## tungsten carbide WC (No. 187), point defect Cl_i, another low-energy configuration, substitutional Cl on the C sublattice with the ejected C left off-lattice, Cl with 6 W and 9 C neighbors and 0.05 Å from the closest C site of the perfect crystal
PBEsol on rescaled r2SCAN geometries results
remark: not checked against measurements; the small cell strains the interstitial, raising its energy
ZPE-uncorrected site energy measured from the r2SCAN-preferred chlorine site (coordination of 6 W and 9 C, host carbon displaced off the lattice sites): 0.17 eV

## Pd2Si (P-62m), interstitial B, another low site, B next to 6 Pd and 2 Si, host Si displaced off the lattice sites, 1.06 Å from the nearest ideal Si site
RPBE on rescaled r2SCAN geometries results
remark: not checked against measurements
ΔE without ZPE vs. the lowest-energy r2SCAN site (B next to 2 Si and 3 Pd): 0.10 eV

## tantalum nitride Ta2N (No. 162), point defect B_i, another low-energy site, B coordinated by 6 Ta and 1 N, host N displaced off its lattice sites, 2.09 Å from the nearest ideal Ta site
PBEsol on rescaled r2SCAN geometries results
remark: not checked against measurements; the lowest interstitial has a host atom off its site, which may take a high barrier to reach
energy above the r2SCAN most stable configuration, 6-fold Ta-coordinated B with host N shifted from its lattice positions, ZPE not included: 0.06 eV

## zirconium silicide ZrSi2 (No. 63), point defect Cl_i, another low-energy configuration, substitutional Cl on the Si sublattice with the ejected Si left off-lattice, Cl with 2 Zr and 7 Si neighbors and 0.58 Å from the closest Si site of the perfect crystal
PBEsol on rescaled r2SCAN geometries results
remark: not checked against measurements
ZPE-uncorrected site energy measured from the r2SCAN-preferred chlorine site (coordination of 2 Zr and 7 Si, host silicon displaced off the lattice sites): 0.02 eV

## Nb2N (P-31m), interstitial F, another low site, F next to 6 Nb and 2 N, 2.17 Å from the nearest ideal Nb site
PBEsol on rescaled r2SCAN geometries results
remark: not checked against measurements
ΔE without ZPE vs. the lowest-energy r2SCAN site (F next to 4 Nb and 3 N): 0.11 eV